Computed values

HSE06 run on monoclinic hafnia, pair made of an oxygen vacancy and a tungsten-for-hafnium substitution, 4-fold Hf-coordinated O site, mean distance 2.20 Å, total magnetic moment 2 μB for q = +2 and 1 μB for q = +1, metastable configuration for q = +2 (remark: the host also self-traps holes; such barriers missed their lab check, and real ones can be far lower) finished: classical capture barrier from the configuration-coordinate curves (hole capture at charge +1) = 1.14 eV, Marcus capture barrier (hole capture at charge +1) = 0.91 eV
rev-vdW-DF2 run on Sb_2 cluster on β-Si3N4(10-10) with 4.5 NH2 and 4.5 NH groups per nm², lowest-energy structure found, unreacted with the surface (remark: the same calculation in r2SCAN+rVV10 missed its lab check; may include a change of the surface itself) finished: binding energy per atom against isolated adatoms (positive if bound) = 1.45 eV, energy to detach one atom as an isolated adatom = 2.90 eV, binding energy per atom against free atoms (positive if bound) = 2.02 eV